Calculated properties

According to DFT-PBEsol, KLaRu2O6 [Amm2] (+4.5% biaxial strain in the (001) plane, other dimensions held) has an E(ε) − E(0) of 63.17 meV per atom and an average of the two in-plane principal stresses (tension taken as positive) of 16.89 GPa. According to DFT (LDA), monoclinic Zn2SnGeN4 [Pc, #7] (uniaxial strain ∥ [100]: -2%) has a calculated minimum direct energy gap of 1.155 eV.